Formula  Theory  Remark  Segregation energy from the Ru lattice interior, most stable bulk site as reference (negative = stable segregation) [eV]
Mo diffusion along the (11-21)[1-100] symmetric tilt grain boundary in hcp Ru  RPBE  the same calculation in r2SCAN missed its lab check  -0.15